According to r2SCAN+rVV10, polar Pca2₁ HfO2 containing La on 6.25% of cation sites together with compensating O-site vacancies on 1.56% of O sites (Hf30La2O63 SQS supercell, one configuration, matched to the polar phase's (111) plane at +2% biaxial strain, own lowest-energy orientation) has a mean Bader charge on La atoms of 2.14 e, a mean Bader charge on Hf atoms of 2.73 e and a mean Bader charge on O atoms of -1.37 e.
According to r2SCAN+rVV10, antipolar orthorhombic (Pbca) ZrO2 doped with 6.25 cat.% La, charge-compensated by oxygen vacancies on 1.56% of the O sites (Zr30La2O63 SQS supercell, one configuration, matched to the polar phase's (111) plane at +3% biaxial strain, own lowest-energy orientation) has a mean Bader charge on La atoms of 2.17 e, a mean Bader charge on Zr atoms of 2.68 e and a mean Bader charge on O atoms of -1.35 e.